Calculated properties

Compound  Space group  System  Method  Remark  Result
InGa2AlS6  C2/c  -  DFT-PBEsol  without LO-TO splitting  highest phonon wavenumber at q = 0 (without LO–TO splitting) 389 cm-1
Ti2Fe2RhPtAl2  P-4m2  ruthenium on the rhodium site (Ru_Rh), 1 out of 4  DFT-HSE06  -  maximum spin magnetic moment on a single atom 1.310 Bohr magnetons
La4HF3Cl8  Imm2  -  HSE06+D3  -  average distance from F to its 3 nearest neighbors 2.392 Å
Zr5Pt3  P63/mcm  hafnium on the zirconium site (Hf_Zr) (8-fold site), 1 out of 20  r2SCAN+rVV10+SOC  doubtful: it includes the strain energy of another functional's geometry  substitutional energy 0.0 eV
ZrTi2Ru3(110) slab  P4/mmm  slab thickness = 8.8 Å  PET-MAD-S 1.6 (machine-learned potential)  -  specific surface energy 2.5 J m⁻²
CoPd2  Immm  -  DFT-PBEsol  -  net magnetization 0.9 μB per atom
YTiIr2Al  I-4m2  neutral yttrium vacancy (V_Y), 25-atom supercell, elemental reference states  DFT-PBEsol  -  ΔE_f 4.3 eV
BaCu2Si  R-3m  neutral silicon-on-copper antisite (Si_Cu), 32-atom supercell, elemental reference states  DFT-r2SCAN  -  ΔE_f 0.2 eV
GeSb2Te4  R3m  palladium on the germanium site (Pd_Ge), 1 out of 7  r2SCAN+rVV10  doubtful: the moment doesn't fit the electron count, so bands are partly filled on this k-mesh  calculated energy gap between occupied and unoccupied states 0.000 eV
BaAu2GaAl  Cmme  Cd substituting for Au (4-fold site), 1 in 12  rMS-RPBEl  -  DOS within ~0.4 eV of E_F 0.529 states/eV per atom
Mg4GaSn3  P4/mmm  -  DFT-r2SCAN  -  unit-cell parameter a 3.245 Å; cell parameter along the c axis 16.95 Å
Mo2V2S5Se3  Pm  neutral Se-on-Mo antisite (next to 6 S), 24-atom cell  r2SCAN+D3(BJ)  -  mean radial shift ⟨Δr⟩ of the defect's first neighbours (negative if inward) 0.120 Å; maximum host-atom displacement Δr_max 0.190 Å
Cu2ZnSnS4  P-42c  indium on the tin site (In_Sn), 1 out of 4  r2SCAN+rVV10  -  substitutional energy -0.5 eV
MgZn2S2Se(100) slab  Imm2  slab thickness = 11.7 Å  DFT-HSE06  -  calculated energy gap 3.4 eV
TaNiSi  F-43m  -  DFT (LDA)  -  DOS within ~0.4 eV of E_F 0.774 states/eV per atom
Sc2Ge2Se5(010) slab  Cm  slab thickness = 5.5 Å  HISS  -  E_vac − E_VBM 5.7 eV
MoPt6Ni5(001) slab  Immm  slab thickness = 11.4 Å  DFT-r2SCAN  -  net magnetization 0.3 μB per atom
BaMgAu2Zn2(10-10) slab  P-3m1  slab thickness = 7.8 Å  DFT-PBEsol  -  specific surface energy 0.9 J m⁻²
CoAg3Al4  C222  -  DFT-PBEsol  -  unit-cell parameter a 5.734 Å; b 7.819 Å; cell parameter along the c axis 5.327 Å; density 6.821 g/cm3; mean nearest-neighbour (NN) spacing 2.627 Å; average distance from Al to its 12 nearest neighbors 2.778 Å
Rb3TaSe2Po2(110) slab  Fmm2  slab thickness = 17.0 Å  DFT-r2SCAN  -  electron affinity χ 3.1 eV
MnCuZn6  P4/mmm  -  PBEsol+DMFT  -  largest persistent d-electron local moment in the paramagnet 2.802 Bohr magnetons; max. d-shell μ_inst 3.056 Bohr magnetons
Cd2Zn3SSe4  R3m  neutral zinc vacancy (V_Zn) (site 1 of 3), 30-atom supercell, elemental reference states  DFT (LDA)  doubtful: it includes the strain energy of another functional's geometry  ΔE_f 3.4 eV
CoC6N6H8O2  C2/m  neutral nitrogen vacancy (V_N) (next to 1 C), 46-atom supercell  DFT-r2SCAN  -  total magnetization of the cell 5 Bohr magnetons; maximum spin magnetic moment on a single atom 2.663 Bohr magnetons
MgScRhPt  F-43m  -  MS-B86bl  -  DOS within ~0.2 eV of E_F 0.447 states/eV per atom; avg. Fermi velocity v_F 4.069 10⁵ m/s